{"formula": "oxidative addition reaction Ru(CH₂CHCH₂)₂ + N₂H₄ → Ru(CH₂CHCH₂)₂(NH₂)₂ in the gas phase", "xc": "ωB97M-V//ωB97X-D3(BJ)", "remark": "spin-contaminated", "Eckart transmission coefficient for the highest-energy transition state at 100 °C": 2.1, "Eckart transmission coefficient for the highest-energy transition state at 200 °C": 1.6, "Eckart transmission coefficient for the highest-energy transition state at 300 °C": 1.4, "Eckart transmission coefficient for the highest-energy transition state at 400 °C": 1.2}